{"formula": "clean W(110) surface", "case": "reaction BuSH → C4H9* + S* + H* (in which further bonds part too; BuSH = butanethiol), 1.13 nm² slab cell, gas phase at 10 Pa", "xc": "transition-state theory on rev-vdW-DF2//r²SCAN+rVV10", "remark": "this method missed its lab check on sticking probabilities; a lower path may exist; with estimated vibrations", "log10 of the rate constant from the adsorbed state in s⁻¹ at 250 °C": 4.9}
{"formula": "amorphous SiO2 with 4.1 OH per 100 Å² of surface", "case": "reaction O-[C6H15Si]* + Hf(NMe2)4 → O-Hf(NMe2)3* + [C6H15Si]NMe2 (Hf(NMe2)4 = tetrakis(dimethylamido)hafnium) at a full inhibitor layer of butyl(dimethylamino)dimethylsilane (bound by SiMe2(nBu)(NMe2) + H* → SiC6H15* + C2H7N; 2.1 per nm²), less one molecule per cell,, 1.45 nm² slab cell, gas phase at 10 Pa", "xc": "transition-state theory on rev-vdW-DF2//r²SCAN+rVV10", "remark": "not checked against measurements; an unconfirmed saddle; one patch of a glass that a learned potential made; the slab has a lower form; with estimated vibrations", "log10 of the rate constant from the adsorbed state in s⁻¹ at 250 °C": -10.7}
{"formula": "amorphous Al2O3 with 7.2 OH per 100 Å² of surface", "case": "reaction Ru(tmm)(CO)3 → Ru(tmm)(CO)2* + CO (Ru(tmm)(CO)3 = tricarbonyl(trimethylenemethane)ruthenium) at a full inhibitor layer of ethanol (bound by EtOH + OH* → C2H5O* + H2O; 5.4 per nm²), 1.11 nm² slab cell, gas phase at 10 Pa", "xc": "transition-state theory on ωB97M-V//r²SCAN+rVV10", "remark": "not checked against measurements; from a constrained structure, not a true saddle; one patch of a glass that a learned potential made; the slab has a lower form; with estimated vibrations", "log10 of the rate constant from the adsorbed state in s⁻¹ at 250 °C": -30.3}
{"formula": "amorphous HfO2 with 6.7 OH per 100 Å² of surface", "case": "reaction SiMe3(NEt2) → SiMe3* + NEt2* (SiMe3(NEt2) = (diethylamino)trimethylsilane), 1.19 nm² slab cell, gas phase at 10 Pa", "xc": "transition-state theory on rev-vdW-DF2//r²SCAN+rVV10", "remark": "this method missed its lab check on sticking probabilities; one patch of a glass that a learned potential made; with estimated vibrations", "log10 of the rate constant from the adsorbed state in s⁻¹ at 250 °C": -6.1}
{"formula": "clean Cu(111) surface", "case": "reaction [Cl]* + Ru(EtCp)2 → EtCp* + [Cl]Ru(EtCp) (Ru(EtCp)2 = bis(ethylcyclopentadienyl)ruthenium) at a full inhibitor layer of trichloro(propyl)silane (bound by Si(nPr)Cl3 → SiC3H7Cl2* + Cl*; 2.0 per nm²), less one molecule per cell,, 1.48 nm² slab cell, gas phase at 10 Pa", "xc": "transition-state theory on optB88-vdW//r²SCAN+rVV10", "remark": "not checked against measurements; a lower path may exist; from a constrained structure, not a true saddle; the products lie above the transition state; with estimated vibrations", "log10 of the rate constant from the adsorbed state in s⁻¹ at 250 °C": -7.9}
{"formula": "amorphous Si3N4 with 4.3 NH2 and 4.3 NH per nm²", "case": "reaction N-H* + Ru(tmm)(CO)3 → N-Ru(CO)3(tmm·H)* (Ru(tmm)(CO)3 = tricarbonyl(trimethylenemethane)ruthenium) at a full inhibitor layer of butyltrihydroxysilane (bound by Si(nBu)(OH)3 + NH2* → SiC4H11O3* + NH3; 3.4 per nm²), less one molecule per cell,, 1.16 nm² cell, gas at 10 Pa", "xc": "transition-state theory on HSE06-D3(BJ)//r²SCAN+rVV10", "remark": "not checked against measurements; its edge-sharing tetrahedra may be unusually reactive; one patch of a glass that a learned potential made; the reference layer relaxed to a lower form; the slab has a lower form; with estimated vibrations", "log10 of the rate constant from the adsorbed state in s⁻¹ at 250 °C": -6.9}
{"formula": "bare Ru(0001)", "case": "reaction Hf(NEtMe)4 → Hf(NEtMe)3* + NEtMe* (Hf(NEtMe)4 = tetrakis(ethylmethylamido)hafnium) at a full inhibitor layer of acetic acid (bound by AcOH → C2H3O2* + ½ H2; 7.6 per nm²), 1.57 nm² cell, gas at 10 Pa", "xc": "transition-state theory on rev-vdW-DF2//r²SCAN+rVV10", "remark": "not checked against measurements; a surface atom is drawn up, over an unknown barrier; from a constrained structure, not a true saddle; its electronic state is in doubt; with estimated vibrations", "log10 of the rate constant from the adsorbed state in s⁻¹ at 250 °C": -50.3}
{"formula": "native oxide of tungsten, modeled as amorphous WO3 with 4.1 OH per nm²", "case": "reaction RuCpEt(CO)2 → Ru(C5H5)(CO)2* + Et* (RuCpEt(CO)2 = dicarbonyl(cyclopentadienyl)(ethyl)ruthenium), 1.46 nm² slab cell, gas phase at 10 Pa", "xc": "transition-state theory on rev-vdW-DF2//r²SCAN+rVV10", "remark": "this method missed its lab check on sticking probabilities; from a constrained structure, not a true saddle; one patch of a glass that a learned potential made; with estimated vibrations", "log10 of the rate constant from the adsorbed state in s⁻¹ at 250 °C": 5.6}
{"formula": "Cu2O(100) with 5.6 bridging OH per nm² (a model of copper's native oxide)", "case": "reaction Hf(NMe2)4 → Hf(NMe2)3* + NMe2* (Hf(NMe2)4 = tetrakis(dimethylamido)hafnium) at a full inhibitor layer of 3-hexyne (bound by hexyne + H* → C6H11*; 2.8 per nm²), 1.43 nm² cell, gas at 10 Pa", "xc": "transition-state theory on optB88-vdW//r²SCAN+rVV10", "remark": "not checked against measurements; a higher saddle may lie on the way; an unconfirmed saddle; with estimated vibrations", "log10 of the rate constant from the adsorbed state in s⁻¹ at 250 °C": -13.7}
{"formula": "bare TiN(100)", "case": "reaction [C6H6N]* + Ru(dmbd)(CO)3 → [C6H6N]Ru(dmbd)(CO)2* + CO (Ru(dmbd)(CO)3 = tricarbonyl(2,3-dimethylbutadiene)ruthenium) at a full inhibitor layer of aniline (bound by aniline → C6H6N* + ½ H2; 4.5 per nm²), 1.78 nm² cell, gas at 10 Pa", "xc": "transition-state theory on rev-vdW-DF2//r²SCAN+rVV10", "remark": "not checked against measurements; from a constrained structure, not a true saddle; its electronic state is in doubt; with estimated vibrations", "log10 of the rate constant from the adsorbed state in s⁻¹ at 250 °C": -37.2}
{"formula": "Si(100)-(2×1), with one H on each dimer atom", "case": "reaction Si-H* + Hf(MeCp)2Me(OMe) → Si-Me* + HfH(MeCp)2(OMe) (Hf(MeCp)2Me(OMe) = methoxo(methyl)bis(methylcyclopentadienyl)hafnium), 1.18 nm² cell, gas at 10 Pa", "xc": "transition-state theory on optB88-vdW//r²SCAN+rVV10", "remark": "r2SCAN+rVV10 missed its lab check on sticking probabilities; with estimated vibrations", "log10 of the rate constant from the adsorbed state in s⁻¹ at 250 °C": -2.2}
{"formula": "clean Mo(110) surface", "case": "reaction [C4H9S]* + MoOF4 → F* + [C4H9S]MoOF3* at a full inhibitor layer of butanethiol (bound by BuSH → C4H9S* + ½ H2; 5.9 per nm²), 1.54 nm² slab cell, gas phase at 10 Pa", "xc": "transition-state theory on optB88-vdW//r²SCAN+rVV10", "remark": "not checked against measurements; from a constrained structure, not a true saddle; the adsorbed precursor is ionized, so this holds only at about one per cell; the top may be a constrained point on the way into the layer; with estimated vibrations", "log10 of the rate constant from the adsorbed state in s⁻¹ at 400 °C": 1.3}